Calculated properties

We ran r2SCAN-L on beta-Nb$_{2}$C (+3.38% shear strain between [11-20] and [1-100]) and found that its density of states within about 0.2 eV of the Fermi level is 0.436 states/eV per atom.

We ran MS1 on MoRuIrO$_{6}$ (space group P3m1) (-3.6% biaxial strain in the (0001) plane, other dimensions held) and found that its density of states within about 0.2 eV of the Fermi level is 0.338 states/eV per atom, its spin polarisation near the Fermi level is -15.28 % and its largest spin moment on one atom is 1.670 μB.

When NbCoPb (space group P-62m) is calculated with PBEsol, the density of states within about 0.2 eV of the Fermi level is 1.111 states/eV per atom, the spin polarisation near the Fermi level is 5.22 % and the largest spin moment on one atom is 0.418 μB.

We ran revTPSS on Ni$_{3}$Au$_{2}$Zn$_{3}$ (space group P-4m2) (+1.5% uniaxial strain along [001]) and found that its density of states within about 0.2 eV of the Fermi level is 0.392 states/eV per atom, its energy relative to the unstrained cell is 0.364 meV/atom and its uniaxial stress, positive in tension is 1.699 GPa.

We ran PBEsol on Mn6RuPd (space group Pm-3) (remark: not the ground state) and found that its density of states within about 0.2 eV of the Fermi level is 1.425 states/eV per atom, its spin polarisation near the Fermi level is 5.98 % and its largest spin moment on one atom is 0.944 μB.

We ran LDA on CaCdGa$_{3}$ (space group I-4m2) and found that its density of states within about 0.2 eV of the Fermi level is 0.202 states/eV per atom.

We ran WC on Sn$_{3}$S (space group Pmm2) (remark: doubtful) and found that its density of states within about 0.2 eV of the Fermi level is 0.400 states/eV per atom and its mean Fermi velocity is 7.185 10⁵ m/s.

When NiAs-type CrS (space group P63/mmc) (on the lattice of NbS) is calculated with LDA, the density of states within about 0.2 eV of the Fermi level is 1.211 states/eV per atom, the mean Fermi velocity is 2.227 10⁵ m/s, the spin polarisation near the Fermi level is 26.10 % and the largest spin moment on one atom is 2.357 μB. Experimentally, unstrained CrS (C2/c) has an ordered moment of 3.4 μB (for Cr, 77 K).